First-principles data

r²SCAN run on HfFe4P2 in P42/mnm finished: net magnetic moment μ = 1.31 Bohr magnetons per atom
r²SCAN run on MnAl2Sn in P1 finished: formation enthalpy = -0.15 eV/atom
r²SCAN run on ordered AlAs0.5P0.5(110) surface in I-42d finished: surface energy γ = 0.94 J m-2
r²SCAN+rVV10 run on Cu3O4 in P-1 finished: net magnetic moment μ = 0.00 Bohr magnetons per atom
r²SCAN+rVV10 run on CsMn2SbBr2 in P222 finished: net magnetic moment μ = 0.00 Bohr magnetons per atom
derived from r²SCAN and from the RPA on formation and cohesion (on r²SCAN's orbitals) run on Zr2(CN2)N2 in P-3m1 finished: absolute difference between the RPA and DFT formation energies = 0.18 eV/atom
r²SCAN run on SrW5Si3 in I4/mmm finished: crystal density = 11.30 g/cm^3, energy above the lowest-energy combination of other phases = 154 meV per atom, cohesive energy = 6.25 eV/atom, DOS at the Fermi level = 0.45 per eV per atom
r²SCAN run on Ba2Y2S5 in P2/m finished: atomic volume = 28.0 A^3/atom
r²SCAN run on CaNi3Se4 in Cmcm finished: formation enthalpy = -0.78 eV/atom
r²SCAN run on Ca3Zn3Sc2S9 in C2/c, (110) surface finished: ionisation energy = 5.89 eV
r²SCAN run on BaPdAl2O5 in Pmmn finished: crystal density = 4.48 g/cm^3, energy above the lowest-energy combination of other phases = 140 meV per atom, cohesive energy = 5.64 eV/atom
r²SCAN run on MgNb2Si in I4/mcm finished: crystal density = 5.85 g/cm^3, energy above the lowest-energy combination of other phases = 379 meV per atom, cohesive energy = 4.92 eV/atom, DOS at the Fermi level = 0.71 per eV per atom